Computed values

Formula & Space group & System & Theory & Result \\
\hline
V$_4$In$_2$CN & P$\bar{3}$m1, no. 164 & B-on-N substitution, site fraction 1/4 & PBEsol+DMFT & largest local d moment surviving at long times in the paramagnet 0.342 μ_B; largest instantaneous d-electron local moment 1.893 μ_B \\
TiNb$_4$TaC$_6$ & P1, no. 1 & P-on-C substitution (next to 3 Nb, 1 Ta and 2 Ti), site fraction 1/18 & PBEsol+DMFT & largest local d moment surviving at long times in the paramagnet 0.084 μ_B; largest instantaneous d-electron local moment 1.667 μ_B \\
(11$\bar{2}$0) LaNiSb surface & P6$_3$/mmc, no. 194 & 6.5 Å slab & PBEsol+DMFT & largest local d moment surviving at long times in the paramagnet 0.079 μ_B; largest instantaneous d-electron local moment 0.987 μ_B \\
TiFe$_2$Ga & Fm$\bar{3}$m, no. 225 & - & PBEsol+DMFT & largest local d moment surviving at long times in the paramagnet 0.464 μ_B; largest instantaneous d-electron local moment 1.765 μ_B \\
B2 TiCo & Pm$\bar{3}$m, no. 221 & Lu-on-Ti substitution, site fraction 1/16 & PBEsol+DMFT & largest local d moment surviving at long times in the paramagnet 0.516 μ_B; largest instantaneous d-electron local moment 1.624 μ_B \\
ScHfCo2 & P4/mmm & - & PBEsol+DMFT & largest local d moment surviving at long times in the paramagnet 0.378 μ_B; largest instantaneous d-electron local moment 1.459 μ_B; mass enhancement factor 1.682 \\
(100) LaCoNiAs$_2$ surface & I$\bar{4}$m2, no. 119 & 4.1 Å slab & PBEsol+DMFT & largest local d moment surviving at long times in the paramagnet 0.258 μ_B; largest instantaneous d-electron local moment 1.432 μ_B; mass enhancement factor 1.287 \\
TiAl2 & I41/amd & W substituting for Al (next to 8 Al and 4 Ti), 1 in 16 & PBEsol+DMFT & largest local d moment surviving at long times in the paramagnet 0.140 μ_B; largest instantaneous d-electron local moment 1.652 μ_B \\
CoV & P6$_3$/mmc, no. 194 & - & PBEsol+DMFT & largest local d moment surviving at long times in the paramagnet 0.559 μ_B; largest instantaneous d-electron local moment 1.983 μ_B; mass enhancement factor 1.498 \\
Sc$_2$IrCo & P4/mmm, no. 123 & Mg-on-Sc substitution, site fraction 1/16 & PBEsol+DMFT & largest local d moment surviving at long times in the paramagnet 0.275 μ_B; largest instantaneous d-electron local moment 1.458 μ_B \\
Fe$_4$Ir$_7$Ni & P$\bar{3}$m1, no. 164 & - & PBEsol+DMFT & largest local d moment surviving at long times in the paramagnet 1.946 μ_B; largest instantaneous d-electron local moment 2.484 μ_B \\
MnAuSe4 & P2/m & Br substituting for Se (next to 2 Au and 1 Mn), 25% Br & PBEsol+DMFT & largest local d moment surviving at long times in the paramagnet 2.450 μ_B; largest instantaneous d-electron local moment 2.852 μ_B \\
TiCoSi4 & R-3m & (11-20) surface, 3.6 Å film & PBEsol+DMFT & largest local d moment surviving at long times in the paramagnet 0.269 μ_B; largest instantaneous d-electron local moment 1.658 μ_B; mass enhancement factor 1.226 \\
Fe6IrGa & R-3m & neutral Fe-on-Ga antisite, 32-atom cell & PBEsol+DMFT & largest local d moment surviving at long times in the paramagnet 2.312 μ_B; largest instantaneous d-electron local moment 2.633 μ_B \\
ZrRhZnIn & F-43m & - & PBEsol+DMFT & largest local d moment surviving at long times in the paramagnet 0.040 μ_B; largest instantaneous d-electron local moment 1.175 μ_B; mass enhancement factor 1.048 \\
beta-CoGa & - & Zr-on-Ga substitution, site fraction 1/16 & PBEsol+DMFT & largest local d moment surviving at long times in the paramagnet 0.256 μ_B; largest instantaneous d-electron local moment 1.384 μ_B \\
TiV2Mn & Immm & (100) surface, 5.8 Å film & PBEsol+DMFT & largest local d moment surviving at long times in the paramagnet 3.367 μ_B; largest instantaneous d-electron local moment 3.556 μ_B \\
(100) Co$_6$Pd surface & I4/mmm, no. 139 & 5.1 Å slab & PBEsol+DMFT & largest local d moment surviving at long times in the paramagnet 1.640 μ_B; largest instantaneous d-electron local moment 1.881 μ_B; mass enhancement factor 4.282 \\
PtMn & P4/mmm & - & PBEsol+DMFT & largest local d moment surviving at long times in the paramagnet 3.768 μ_B; largest instantaneous d-electron local moment 3.898 μ_B \\
Ru3Al2B2 & Cmmm & (100) surface, 4.5 Å film & PBEsol+DMFT & largest local d moment surviving at long times in the paramagnet 0.323 μ_B; largest instantaneous d-electron local moment 1.532 μ_B; mass enhancement factor 1.183 \\
TbFe4Al8 & I4/mmm & - & PBEsol+DMFT & largest local d moment surviving at long times in the paramagnet 0.944 μ_B; largest instantaneous d-electron local moment 1.902 μ_B \\
MnAlSi & P4/nmm, no. 129 & - & PBEsol+DMFT & largest local d moment surviving at long times in the paramagnet 1.431 μ_B; largest instantaneous d-electron local moment 2.270 μ_B; mass enhancement factor 3.142 \\
(101) Ta$_4$CoP surface & P4/mcc, no. 124 & 3.8 Å slab & PBEsol+DMFT & largest local d moment surviving at long times in the paramagnet 0.222 μ_B; largest instantaneous d-electron local moment 1.469 μ_B; mass enhancement factor 1.096 \\
Fe$_{11}$Si$_5$ & Pm$\bar{3}$m, no. 221 & Pb-on-Si substitution (site 3 of 3), site fraction 1/10 & PBEsol+DMFT & largest local d moment surviving at long times in the paramagnet 2.380 μ_B; largest instantaneous d-electron local moment 2.627 μ_B \\